First-principles data

According to PW91, the (11-20) surface of Si5C in P3m1 (3.6 Å film) has an electron affinity (EA) of 4.45 eV. According to GGA-PBE, the (100) surface of GeTiO4 in P-421m (6.8 Å film) has an electron affinity (EA) of 5.65 eV. At the GGA-PBEsol level, the (100) surface of HfPtGe2 in Pmn21 (3.8 Å film) shows an electron affinity (EA) of 4.12 eV. At the DFT-LDA level, a free-standing 2D crystal of β-MgCl₂ (3-layer-thick film) shows an electron affinity (EA) of 3.30 eV. At the r2SCAN meta-GGA level, the (11-20) surface of Sc2InAlN4 in R-3m (7.9 Å film) shows an electron affinity (EA) of 2.99 eV. At the PBE0@PBE level, a sheet of W2S3Se in C2/m (1 layer) (remark: doubtful) shows an electron affinity (EA) of 2.85 eV. At the optB88-vdW level, a (112̄0)-cut slab of Al₂CaSi₂ (about 8 Å thick, with strontium in place of the outermost calcium) shows an electron affinity (EA) of 3.34 eV. At the GGA-PBE level, a (112̄0)-cut slab of InN (ca. 7 Å thick) shows an electron affinity (EA) of 4.83 eV.